First-principles data

According to r2SCAN, Ag3SnF7 (space group No. 8) has a ΔE_f of -1.88 eV atom⁻¹.